Calculated properties

1. Fe_Pt defect in a free-standing 1T-PtSe2 monolayer: HSE (remark: such sites, shapes and spins missed their lab check) nearest-neighbour Fe–Se distance in charge state -1 2.59 Å, Bader charge of the Fe atom in charge state -1 1.23 e
2. wurtzite CdSe (P63mc), Fe on Cd's site: DD-RSH-CAM nearest-neighbour Fe–Se distance, charge state +1 2.46 Å, Fe off-site displacement, q = +1 0.01 Å, nearest-neighbour Fe–Se distance, charge state 0 2.54 Å, Fe off-site displacement, q = 0 0.02 Å